Simulation summary

| Formula | Symmetry | Case | Theory | Result |
|---|---|---|---|---|
| Rb2Pb2O3 | I213 | - | derived from G0W0 from HSE06 | widening of HSE06's gap by G0W0 0.91 eV |
| Cr2Rh3 | I4/mmm | - | r2SCAN | volume 13.5 Å³ per atom |
| chalcopyrite-type LiPN2 | - | - | derived from DFT (r²SCAN) | band gap of the r2SCAN run from which G0W0 starts 4.35 eV |
| Sc3CrC4 | Immm | no spin | r2SCAN | volume 11.3 Å³ per atom |
| Ti2SnN | P6_3/mmc | - | r2SCAN | net moment 0.00 μB per atom |
| Y2SeS2 | Immm | - | r²SCAN+rVV10 | energy of formation -2.34 eV per atom |
| CsTaTe3 | P6_3/mmc | - | r²SCAN+rVV10 | energy of formation -0.74 eV per atom |
| Ca5Y3Mn3Ti5O24 | P1 | - | r2SCAN | energy of formation -3.27 eV per atom |